Computed values

Within optB88-vdW//rev-vdW-DF2, the elementary step CF2* + * → CF* + F* on Mo(110) (remark: the same calculation in rev-vdW-DF2 missed its lab check; no saddle, as the path falls straight to the products) is found to have an energy of the proposed path's top above the adsorbed reactant of 0.04 eV.

Within optB88-vdW//rev-vdW-DF2, the reaction Al(EtCp)(CH3)2* → Al(CH3)2* + (EtCp)* on Al/Ni-terminated NiAl(110) (remark: the same calculation in rev-vdW-DF2 missed its lab check; an adsorbate's ring lies on the surface, and has nearly left its metal; no saddle was found on the path) is found to have an energy of the proposed path's top above the adsorbed reactant of 0.00 eV.